{"formula": "HNiS2", "sg": "No. 63", "xc": "PET-OMat-S (machine-learned potential)", "bulk modulus [GPa]": 75}
{"formula": "Al2B2N3As", "sg": "No. 187", "xc": "rVV10", "lowest optical phonon at the zone centre (negative if imaginary) [cm⁻¹]": -447.8}
{"formula": "Mn2Fe3", "sg": "No. 12", "xc": "MEAM (force field)", "volume [Å³ per atom]": 12.0}
{"formula": "Zn7S4Se3", "sg": "No. 160", "case": "+1.5% isotropic strain within the (0001) plane", "xc": "DFT (PBEsol)", "calculated smallest direct gap [eV]": 1.388}
{"formula": "Zr3Nb2C5", "sg": "No. 139", "case": "lattice fixed to that of Ta3Nb2C5", "xc": "revPBE", "density of states within about 0.2 eV of the Fermi level [states/eV per atom]": 0.281}
{"formula": "CuBS2", "sg": "No. 122", "case": "-2.4% isotropic strain within the (001) plane", "xc": "DFT-LDA", "hole mass (harmonic mean over directions) [m_e]": 0.593}
{"formula": "Ge2SiN4", "sg": "No. 6", "xc": "SevenNet-l3i5+D3(BJ) (machine-learned potential)", "volume [Å³ per atom]": 11.8}
{"formula": "Ge9Si", "sg": "R3m", "xc": "GFN1-xTB (tight binding)", "shear modulus (Hill average) [GPa]": 34.55, "Young's modulus (Hill average) [GPa]": 88.87, "elastic constant C11 [GPa]": 119.6, "elastic constant C12 [GPa]": 46.63, "elastic constant C13 [GPa]": 41.72, "elastic constant C33 [GPa]": 124.4}